Calculated properties

Formula; Space group; Case; Method; Mean atomic volume [Å³ per atom]
CdZrF6; Fm-3m; at 16 GPa; r2SCAN meta-GGA; 16
Au2 Hg1 S3 Si1 Te1; Cm; -; r2SCAN meta-GGA; 25